Relaxed structures from a DFT study of the reaction Zn-O-H* + AlMe3 → Zn-O-AlMe2* + CH4 (next cycle's ligand exchange; following O-H* + ZnMe2 → O-ZnMe* + CH4 and then O-ZnMe* + H2O → O-Zn(OH)* + CH4; the grafted Zn is bonded to one O and one OH of the surface) on α-cristobalite SiO2(101) with 4.9 single silanols per nm²

They can include metastable forms, forms that only their symmetry keeps from distorting, and reference structures, such as a clean host or a free molecule. Many lattices were held, and may come from another functional. Learned potentials proposed many of the starting structures, and made any amorphous part.

A slab (16 H, 65 O, 32 Si and 1 Zn atoms), relaxed in r2SCAN+rVV10 with the first 40 atoms held:
114
Lattice="12.8567 0 0 -2.0524 12.6918 0 0 0 27.5" pbc="T T F"
H 7.08 2.814 6
H 3.353 5.987 6
H -0.375 9.16 6
H 8.755 12.333 6
H 1.73 0.184 6.474
H 10.859 3.357 6.474
H 7.132 6.53 6.474
H 3.405 9.703 6.474
O 5.86 1.102 7.332
O 2.133 4.275 7.332
O 11.262 7.448 7.332
O 7.535 10.621 7.332
Si 6.589 2.542 7.355
Si 2.862 5.715 7.355
Si -0.866 8.888 7.355
Si 8.264 12.061 7.355
Si 2.254 0.294 7.843
O 9.266 0.518 7.774
Si 11.383 3.467 7.843
O 5.539 3.691 7.774
Si 7.656 6.64 7.843
O 1.812 6.864 7.774
Si 3.929 9.813 7.843
O 10.942 10.037 7.774
O 0 2.816 7.898
O 9.129 5.989 7.898
O 5.402 9.162 7.898
O 1.675 12.335 7.898
Si 5.232 0.017 8.345
O 2.383 1.84 8.29
Si 1.505 3.19 8.345
O 11.512 5.013 8.29
Si 10.634 6.363 8.345
O 7.785 8.186 8.29
Si 6.907 9.536 8.345
O 4.058 11.358 8.29
O 7.806 2.577 8.414
O 4.078 5.75 8.414
O 0.351 8.923 8.414
O 9.48 12.096 8.414
Si 5.374 4.896 8.848
Si 9.108 1.721 8.854
O 10.409 2.676 8.868
O 6.684 5.843 8.867
Si 1.651 8.063 8.85
O 2.953 9.022 8.864
Si 10.779 11.236 8.857
O -0.774 12.192 8.865
O 5.243 0.636 9.845
O 1.526 3.827 9.824
O 10.663 6.976 9.838
O 6.956 10.189 9.817
O 5.139 4.339 10.343
O 1.468 7.449 10.329
O 8.922 1.168 10.366
O 10.57 10.662 10.351
O 0.077 2.152 11.235
O 5.504 8.483 11.181
Si 6.284 9.898 11.245
Si 4.543 0.405 11.281
Si 0.859 3.574 11.267
O 9.211 5.338 11.296
Si 10.027 6.742 11.299
O 1.686 11.703 11.277
O -0.165 4.776 11.607
O 9.009 7.957 11.618
O 5.241 11.093 11.579
O 3.601 1.65 11.666
Si 9.398 1.355 11.904
Si 5.656 4.537 11.862
Si 1.951 7.692 11.856
Si 11.074 10.851 11.884
O 7.115 3.864 12.009
O 3.431 7.08 12.098
O -0.33 10.197 12.093
O 10.869 0.754 12.156
O 2.075 9.262 12.177
O 5.823 6.097 12.265
Si 4.97 7.468 12.338
O -1.663 12.419 12.259
O 5.716 0.355 12.434
Si 12.43 1.112 12.38
O 9.469 2.905 12.357
O 2.013 3.592 12.394
Si 8.629 4.285 12.374
O 11.182 6.751 12.426
O 7.421 9.925 12.39
Si 1.207 10.613 12.41
Si 5.037 12.22 12.706
O 8.337 0.532 12.825
Si 3.353 2.789 12.81
O 4.621 3.795 12.848
Si -0.339 5.894 12.776
O 0.913 6.918 12.817
Si 8.757 9.08 12.758
O 10.007 10.096 12.846
O -0.199 1.8 13.841
O 8.751 5.028 13.821
O 5.182 8.224 13.778
O 1.434 11.174 13.878
H 6.085 8.175 14.13
O 4.701 11.475 14.148
H 0.701 1.757 14.196
O -0.52 5.185 14.219
O 8.396 8.361 14.175
H 4.826 10.511 14.163
O 3.052 2.148 14.254
H -0.413 4.227 14.256
H 8.807 7.505 14.345
H 8.788 4.475 14.606
Zn 2.669 12.271 14.587
H 3.812 1.896 14.855
O 5.098 1.11 15.487
H 5.196 1.027 16.439

A slab (1 Al, 2 C, 21 H, 65 O, 32 Si and 1 Zn atoms), relaxed in r2SCAN+rVV10 with the first 40 atoms held:
122
Lattice="12.8567 0 0 -2.0524 12.6918 0 0 0 27.5" pbc="T T F"
H 7.08 2.814 6
H 3.353 5.987 6
H -0.375 9.16 6
H 8.755 12.333 6
H 1.73 0.184 6.474
H 10.859 3.357 6.474
H 7.132 6.53 6.474
H 3.405 9.703 6.474
O 5.86 1.102 7.332
O 2.133 4.275 7.332
O 11.262 7.448 7.332
O 7.535 10.621 7.332
Si 6.589 2.542 7.355
Si 2.862 5.715 7.355
Si -0.866 8.888 7.355
Si 8.264 12.061 7.355
Si 2.254 0.294 7.843
O 9.266 0.518 7.774
Si 11.383 3.467 7.843
O 5.539 3.691 7.774
Si 7.656 6.64 7.843
O 1.812 6.864 7.774
Si 3.929 9.813 7.843
O 10.942 10.037 7.774
O 0 2.816 7.898
O 9.129 5.989 7.898
O 5.402 9.162 7.898
O 1.675 12.335 7.898
Si 5.232 0.017 8.345
O 2.383 1.84 8.29
Si 1.505 3.19 8.345
O 11.512 5.013 8.29
Si 10.634 6.363 8.345
O 7.785 8.186 8.29
Si 6.907 9.536 8.345
O 4.058 11.358 8.29
O 7.806 2.577 8.414
O 4.078 5.75 8.414
O 0.351 8.923 8.414
O 9.48 12.096 8.414
Si 9.11 1.723 8.844
O 10.411 2.677 8.866
Si 5.379 4.894 8.852
O 6.681 5.85 8.864
Si 1.65 8.064 8.858
O 2.953 9.022 8.866
Si 10.772 11.235 8.85
O -0.773 12.183 8.869
O 5.243 0.614 9.849
O 1.556 3.805 9.839
O 10.681 7.013 9.817
O 6.911 10.188 9.827
O 8.931 1.147 10.341
O 10.48 10.657 10.327
O 5.205 4.318 10.35
O 1.473 7.474 10.352
O 0.186 2.068 11.243
O 9.27 5.287 11.188
O 5.519 8.471 11.224
Si 4.6 0.362 11.306
Si 0.926 3.509 11.293
Si 10.036 6.712 11.258
Si 6.301 9.883 11.285
O 1.777 11.64 11.346
O -0.125 4.684 11.647
O 8.989 7.885 11.622
O 3.616 1.581 11.685
O 5.266 11.052 11.729
O -0.331 10.093 11.841
Si 11.068 10.772 11.829
Si 9.477 1.35 11.85
Si 5.727 4.516 11.872
Si 1.959 7.658 11.89
O 10.933 0.698 12.055
O 7.2 3.89 12.075
O 3.446 7.06 12.102
O 9.595 2.903 12.263
Si 8.743 4.273 12.344
O 5.844 6.077 12.271
O 2.048 9.212 12.305
O -1.62 12.322 12.268
O 5.795 0.383 12.418
Si 12.484 1.025 12.358
O 2.075 3.53 12.435
O 11.203 6.718 12.375
Si 4.986 7.442 12.369
O 7.48 9.902 12.388
Si 1.129 10.547 12.38
Si 5.105 12.285 12.745
O 8.423 0.568 12.795
Si 3.432 2.733 12.82
O 4.696 3.737 12.837
Si -0.347 5.844 12.76
O 0.938 6.821 12.828
Si 8.781 9.014 12.764
O 10.067 9.99 12.836
O -0.206 1.697 13.833
O 8.939 4.994 13.792
O 5.193 8.15 13.824
O 1.008 11.114 13.863
H 9.81 4.886 14.2
O -0.719 5.17 14.195
H 6.083 8.076 14.198
O 8.415 8.307 14.184
H 0.644 1.576 14.272
O 3.214 2.071 14.284
H 8.751 7.413 14.327
O 4.899 11.723 14.304
H -0.301 4.33 14.412
H 5.083 10.789 14.482
Zn 1.934 12.289 14.784
H 4 1.893 14.872
H 7.726 2.312 14.984
O 5.015 0.72 15.651
H 8.982 1.277 15.674
C 7.957 1.636 15.816
Al 6.65 0.194 15.986
H 7.959 2.254 16.722
H 4.083 10.581 17.067
H 5.802 10.945 17.192
C 4.801 11.393 17.238
H 4.658 11.707 18.278

A slab (1 Al, 2 C, 21 H, 65 O, 32 Si and 1 Zn atoms), relaxed in r2SCAN+rVV10 with the first 40 atoms held:
122
Lattice="12.8567 0 0 -2.0524 12.6918 0 0 0 27.5" pbc="T T F"
H 7.08 2.814 6
H 3.353 5.987 6
H -0.375 9.16 6
H 8.755 12.333 6
H 1.73 0.184 6.474
H 10.859 3.357 6.474
H 7.132 6.53 6.474
H 3.405 9.703 6.474
O 5.86 1.102 7.332
O 2.133 4.275 7.332
O 11.262 7.448 7.332
O 7.535 10.621 7.332
Si 6.589 2.542 7.355
Si 2.862 5.715 7.355
Si -0.866 8.888 7.355
Si 8.264 12.061 7.355
Si 2.254 0.294 7.843
O 9.266 0.518 7.774
Si 11.383 3.467 7.843
O 5.539 3.691 7.774
Si 7.656 6.64 7.843
O 1.812 6.864 7.774
Si 3.929 9.813 7.843
O 10.942 10.037 7.774
O 0 2.816 7.898
O 9.129 5.989 7.898
O 5.402 9.162 7.898
O 1.675 12.335 7.898
Si 5.232 0.017 8.345
O 2.383 1.84 8.29
Si 1.505 3.19 8.345
O 11.512 5.013 8.29
Si 10.634 6.363 8.345
O 7.785 8.186 8.29
Si 6.907 9.536 8.345
O 4.058 11.358 8.29
O 7.806 2.577 8.414
O 4.078 5.75 8.414
O 0.351 8.923 8.414
O 9.48 12.096 8.414
Si 9.109 1.723 8.839
Si 5.375 4.892 8.848
Si 10.773 11.236 8.85
O 10.409 2.678 8.868
O 6.682 5.844 8.867
Si 1.653 8.063 8.856
O 2.953 9.026 8.864
O -0.773 12.185 8.868
O 5.262 0.631 9.841
O 1.545 3.825 9.829
O 10.683 6.977 9.836
O 6.904 10.193 9.83
O 8.929 1.125 10.326
O 5.161 4.299 10.333
O 1.502 7.465 10.347
O 10.501 10.656 10.329
O 5.613 8.43 11.248
Si 4.638 0.369 11.303
O 0.231 2.088 11.265
Si 0.95 3.539 11.301
O 9.297 5.303 11.311
Si 10.092 6.712 11.31
Si 6.345 9.866 11.306
O 1.834 11.64 11.332
O 3.641 1.567 11.701
O -0.103 4.702 11.685
O 9.063 7.905 11.664
Si 9.52 1.313 11.817
Si 5.748 4.459 11.832
O -0.273 10.096 11.806
Si -1.727 10.786 11.816
O 5.282 10.996 11.802
O 7.213 3.782 11.927
Si 2.03 7.659 11.871
O 10.98 0.665 11.981
O 3.514 7.046 12.068
O 9.618 2.862 12.248
O 5.905 6.012 12.243
O -1.552 12.338 12.238
Si 12.514 1.021 12.345
Si 8.72 4.205 12.342
O 2.127 9.218 12.264
O 5.849 0.394 12.401
O 2.134 3.566 12.402
O 11.27 6.719 12.411
Si 5.058 7.384 12.366
O 7.546 9.923 12.385
Si 1.189 10.536 12.353
O 8.498 0.511 12.78
Si 3.452 2.734 12.82
O 4.754 3.693 12.848
Si -0.258 5.869 12.81
O 1.014 6.857 12.832
Si 8.851 9.053 12.781
O 10.141 10.022 12.849
Si 5.142 12.281 12.753
O 12.575 1.651 13.84
O 8.821 4.846 13.835
O 5.263 8.041 13.842
O 1.064 11.084 13.844
H 0.586 1.802 14.235
H 6.164 7.996 14.193
O 8.472 8.392 14.221
O 3.179 2.087 14.279
O -0.387 5.253 14.298
H 7.185 2.513 14.39
H 11.873 4.508 14.417
O 4.899 11.847 14.356
H 8.518 4.256 14.541
H 8.977 7.621 14.5
H 5.274 11.01 14.661
Zn 1.93 12.303 14.761
H 3.938 1.903 14.9
H 8.691 2.003 15.205
C 7.612 2.141 15.33
O 4.936 0.755 15.685
Al 6.647 0.512 15.877
H 7.445 2.91 16.098
H 6.297 11.837 17.264
C 5.222 12.046 17.321
H 4.705 11.079 17.351
H 5.052 12.507 18.301

A slab (1 Al, 2 C, 21 H, 65 O, 32 Si and 1 Zn atoms), relaxed in r2SCAN+rVV10 with the first 40 atoms held:
122
Lattice="12.8567 0 0 -2.0524 12.6918 0 0 0 27.5" pbc="T T F"
H 7.08 2.814 6
H 3.353 5.987 6
H -0.375 9.16 6
H 8.755 12.333 6
H 1.73 0.184 6.474
H 10.859 3.357 6.474
H 7.132 6.53 6.474
H 3.405 9.703 6.474
O 5.86 1.102 7.332
O 2.133 4.275 7.332
O 11.262 7.448 7.332
O 7.535 10.621 7.332
Si 6.589 2.542 7.355
Si 2.862 5.715 7.355
Si -0.866 8.888 7.355
Si 8.264 12.061 7.355
Si 2.254 0.294 7.843
O 9.266 0.518 7.774
Si 11.383 3.467 7.843
O 5.539 3.691 7.774
Si 7.656 6.64 7.843
O 1.812 6.864 7.774
Si 3.929 9.813 7.843
O 10.942 10.037 7.774
O 0 2.816 7.898
O 9.129 5.989 7.898
O 5.402 9.162 7.898
O 1.675 12.335 7.898
Si 5.232 0.017 8.345
O 2.383 1.84 8.29
Si 1.505 3.19 8.345
O 11.512 5.013 8.29
Si 10.634 6.363 8.345
O 7.785 8.186 8.29
Si 6.907 9.536 8.345
O 4.058 11.358 8.29
O 7.806 2.577 8.414
O 4.078 5.75 8.414
O 0.351 8.923 8.414
O 9.48 12.096 8.414
Si 9.108 1.722 8.846
Si 5.377 4.895 8.849
Si 10.773 11.236 8.847
O 10.41 2.675 8.867
O 6.682 5.847 8.866
Si 1.65 8.064 8.854
O 2.954 9.021 8.865
O -0.773 12.185 8.868
O 5.27 0.624 9.843
O 1.54 3.798 9.845
O 10.687 6.999 9.824
O 6.933 10.172 9.836
O 8.915 1.146 10.341
O 1.464 7.473 10.343
O 10.496 10.647 10.323
O 5.176 4.335 10.35
O 9.296 5.269 11.222
O 5.566 8.418 11.214
Si 4.628 0.342 11.294
O 0.183 2.08 11.283
Si 0.935 3.514 11.318
Si 10.074 6.688 11.277
Si 6.337 9.835 11.292
O 1.801 11.623 11.289
O 9.013 7.853 11.647
O 3.646 1.555 11.687
O -0.095 4.697 11.701
O 5.294 10.991 11.745
Si 9.477 1.319 11.849
O -0.293 10.092 11.826
Si -1.744 10.783 11.812
Si 5.738 4.489 11.86
Si 1.987 7.659 11.866
O 10.931 0.651 12.008
O 7.209 3.841 11.983
O 3.469 7.027 12.031
O -1.594 12.331 12.242
O 9.59 2.864 12.292
Si 8.738 4.231 12.34
O 5.87 6.04 12.315
Si 4.997 7.402 12.348
O 2.105 9.215 12.273
Si 1.175 10.544 12.349
O 5.813 0.322 12.415
Si 12.466 1.012 12.363
O 2.108 3.503 12.436
O 11.236 6.699 12.391
O 7.508 9.829 12.407
O 8.434 0.523 12.798
Si 3.46 2.706 12.82
O 4.728 3.706 12.841
Si -0.29 5.866 12.816
O 0.981 6.859 12.838
Si 8.853 9.005 12.766
O 10.119 10 12.832
Si 5.125 12.231 12.752
O 8.943 4.853 13.826
O 5.139 8.139 13.801
O 1.072 11.129 13.825
O 12.52 1.618 13.864
H 8.687 5.767 13.994
H 0.513 1.856 14.248
O 8.625 8.265 14.208
O 3.267 2.03 14.283
O -0.451 5.275 14.309
H 5.936 7.942 14.306
O 4.942 11.654 14.308
H 4.977 10.694 14.434
H 11.625 4.74 14.489
Zn 1.981 12.33 14.74
H 4.056 1.917 14.878
H 9.203 8.518 14.933
H 7.928 2.17 15.154
O 5.099 0.704 15.642
H 9.094 1 15.771
C 8.099 1.426 15.94
Al 6.687 0.079 16.015
H 8.151 1.982 16.884
H 4.005 10.421 16.941
C 4.691 11.229 17.23
H 5.692 10.785 17.3
H 4.408 11.509 18.251

A slab (1 Al, 2 C, 21 H, 65 O, 32 Si and 1 Zn atoms), relaxed in r2SCAN+rVV10 with the first 40 atoms held:
122
Lattice="12.8567 0 0 -2.0524 12.6918 0 0 0 27.5" pbc="T T F"
H 7.08 2.814 6
H 3.353 5.987 6
H -0.375 9.16 6
H 8.755 12.333 6
H 1.73 0.184 6.474
H 10.859 3.357 6.474
H 7.132 6.53 6.474
H 3.405 9.703 6.474
O 5.86 1.102 7.332
O 2.133 4.275 7.332
O 11.262 7.448 7.332
O 7.535 10.621 7.332
Si 6.589 2.542 7.355
Si 2.862 5.715 7.355
Si -0.866 8.888 7.355
Si 8.264 12.061 7.355
Si 2.254 0.294 7.843
O 9.266 0.518 7.774
Si 11.383 3.467 7.843
O 5.539 3.691 7.774
Si 7.656 6.64 7.843
O 1.812 6.864 7.774
Si 3.929 9.813 7.843
O 10.942 10.037 7.774
O 0 2.816 7.898
O 9.129 5.989 7.898
O 5.402 9.162 7.898
O 1.675 12.335 7.898
Si 5.232 0.017 8.345
O 2.383 1.84 8.29
Si 1.505 3.19 8.345
O 11.512 5.013 8.29
Si 10.634 6.363 8.345
O 7.785 8.186 8.29
Si 6.907 9.536 8.345
O 4.058 11.358 8.29
O 7.806 2.577 8.414
O 4.078 5.75 8.414
O 0.351 8.923 8.414
O 9.48 12.096 8.414
Si 9.109 1.72 8.851
O 10.408 2.678 8.867
Si 5.38 4.895 8.856
O 6.682 5.851 8.865
Si 1.649 8.064 8.853
O 2.953 9.02 8.865
Si 10.78 11.236 8.856
O -0.775 12.195 8.865
O 5.217 0.651 9.837
O 1.513 3.842 9.816
O 10.645 7.004 9.825
O 6.939 10.185 9.82
O 1.451 7.463 10.337
O 10.583 10.656 10.35
O 8.93 1.14 10.351
O 5.212 4.339 10.366
O 0.052 2.184 11.24
O 5.447 8.523 11.203
Si 6.251 9.926 11.246
Si 4.522 0.437 11.278
Si 0.827 3.608 11.251
O 9.166 5.366 11.253
Si 9.965 6.779 11.265
O 1.681 11.725 11.303
O -0.202 4.814 11.569
O 8.952 7.994 11.59
O 5.223 11.138 11.563
O 3.564 1.676 11.659
Si 9.403 1.369 11.884
Si 5.658 4.571 11.909
Si 1.914 7.706 11.872
Si 11.064 10.867 11.887
O 3.389 7.092 12.124
O -0.34 10.227 12.138
O 10.865 0.766 12.174
O 7.12 3.949 12.209
O 2.04 9.271 12.206
O -1.671 12.44 12.236
O 9.49 2.935 12.253
O 5.783 6.14 12.282
O 5.718 0.423 12.403
Si 12.425 1.132 12.387
O 1.985 3.658 12.372
Si 8.677 4.322 12.399
O 11.119 6.796 12.399
Si 4.923 7.504 12.362
O 7.386 9.959 12.395
Si 1.201 10.643 12.445
Si -0.412 5.928 12.732
Si 8.722 9.109 12.747
Si 5.022 12.268 12.689
O 8.323 0.579 12.811
Si 3.304 2.822 12.796
O 4.593 3.805 12.848
O 0.863 6.917 12.823
O 9.982 10.114 12.833
O -0.173 1.805 13.846
O 5.131 8.254 13.802
O 8.944 4.98 13.865
O 1.457 11.207 13.907
O -0.769 5.196 14.144
O 4.679 11.544 14.136
H 0.736 1.762 14.183
O 2.953 2.198 14.236
H 9.867 4.962 14.166
H 6.021 8.184 14.178
O 8.365 8.387 14.162
H 4.798 10.581 14.178
H -0.333 4.358 14.341
H 8.785 7.542 14.358
Zn 2.629 12.387 14.591
H 3.729 1.917 14.823
H 8.812 2.224 15.288
H 6.451 4.823 15.3
O 5.029 1.247 15.422
H 4.787 4.416 15.749
H 8.254 0.617 15.766
Al 6.308 2.331 15.754
C 8.132 1.685 15.958
C 5.837 4.206 15.968
H 8.489 1.885 16.976
H 6.045 4.559 16.985

A slab (1 Al, 2 C, 21 H, 65 O, 32 Si and 1 Zn atoms), relaxed in r2SCAN+rVV10 with the first 40 atoms held:
122
Lattice="12.8567 0 0 -2.0524 12.6918 0 0 0 27.5" pbc="T T F"
H 7.08 2.814 6
H 3.353 5.987 6
H -0.375 9.16 6
H 8.755 12.333 6
H 1.73 0.184 6.474
H 10.859 3.357 6.474
H 7.132 6.53 6.474
H 3.405 9.703 6.474
O 5.86 1.102 7.332
O 2.133 4.275 7.332
O 11.262 7.448 7.332
O 7.535 10.621 7.332
Si 6.589 2.542 7.355
Si 2.862 5.715 7.355
Si -0.866 8.888 7.355
Si 8.264 12.061 7.355
Si 2.254 0.294 7.843
O 9.266 0.518 7.774
Si 11.383 3.467 7.843
O 5.539 3.691 7.774
Si 7.656 6.64 7.843
O 1.812 6.864 7.774
Si 3.929 9.813 7.843
O 10.942 10.037 7.774
O 0 2.816 7.898
O 9.129 5.989 7.898
O 5.402 9.162 7.898
O 1.675 12.335 7.898
Si 5.232 0.017 8.345
O 2.383 1.84 8.29
Si 1.505 3.19 8.345
O 11.512 5.013 8.29
Si 10.634 6.363 8.345
O 7.785 8.186 8.29
Si 6.907 9.536 8.345
O 4.058 11.358 8.29
O 7.806 2.577 8.414
O 4.078 5.75 8.414
O 0.351 8.923 8.414
O 9.48 12.096 8.414
Si 9.11 1.723 8.839
Si 5.374 4.892 8.848
Si 10.774 11.236 8.85
O 10.409 2.679 8.869
O 6.682 5.844 8.867
Si 1.653 8.063 8.856
O 2.953 9.026 8.865
O -0.772 12.185 8.869
O 5.26 0.625 9.844
O 1.549 3.826 9.829
O 10.685 6.978 9.835
O 6.904 10.192 9.831
O 8.933 1.127 10.328
O 5.156 4.299 10.333
O 1.502 7.463 10.346
O 10.502 10.658 10.33
O 5.611 8.429 11.249
Si 4.638 0.368 11.307
O 0.239 2.082 11.261
Si 0.954 3.535 11.3
O 9.3 5.299 11.306
Si 10.093 6.708 11.308
Si 6.343 9.864 11.306
O 1.834 11.639 11.349
O 3.641 1.566 11.701
O -0.103 4.693 11.686
O 9.062 7.899 11.662
Si 9.522 1.315 11.82
Si 5.747 4.457 11.83
O -0.274 10.095 11.809
Si -1.729 10.784 11.818
O 5.282 10.995 11.804
O 7.212 3.78 11.917
Si 2.029 7.654 11.87
O 10.984 0.672 11.988
O 3.513 7.041 12.068
O 5.904 6.009 12.242
O -1.554 12.335 12.247
Si 12.52 1.022 12.346
O 9.614 2.863 12.257
Si 8.716 4.207 12.338
O 2.126 9.213 12.265
O 5.853 0.399 12.401
O 2.136 3.565 12.404
O 11.271 6.714 12.409
Si 5.057 7.381 12.366
O 7.544 9.919 12.385
Si 1.188 10.53 12.362
O 8.502 0.506 12.781
Si 3.453 2.731 12.823
O 4.756 3.69 12.849
Si -0.258 5.862 12.808
O 1.014 6.852 12.831
Si 8.85 9.047 12.779
O 10.138 10.018 12.848
Si 5.143 12.281 12.753
O -0.264 1.663 13.838
O 8.804 4.858 13.827
O 5.261 8.036 13.843
O 1.06 11.061 13.858
H 0.608 1.797 14.228
H 6.163 7.997 14.191
O 8.473 8.382 14.218
O 3.176 2.084 14.28
O -0.39 5.243 14.295
H 7.148 2.521 14.367
H 11.929 4.452 14.396
O 4.895 11.849 14.356
H 8.495 4.274 14.535
H 8.965 7.597 14.482
H 5.293 11.025 14.668
Zn 1.926 12.26 14.8
H 3.931 1.88 14.898
H 8.661 2.028 15.177
C 7.581 2.158 15.307
O 4.924 0.734 15.702
Al 6.643 0.52 15.872
H 7.412 2.929 16.071
H 6.339 11.871 17.219
C 5.266 12.08 17.314
H 4.752 11.114 17.386
H 5.135 12.561 18.29
